rev-vdW-DF2 run on the reaction CH2CCH* → CH2C* + CH* on Ru(0001) (remark: not checked against measurements) finished: surface reaction energy ΔE, each adsorbate in its own cell = -0.50 eV
optB88-vdW//rev-vdW-DF2 run on dissociation of CH3CC* into CH2CC* and H* on N-terminated ε-TaN(10-11) (remark: not checked against measurements) finished: surface reaction energy ΔE, each adsorbate in its own cell = -0.84 eV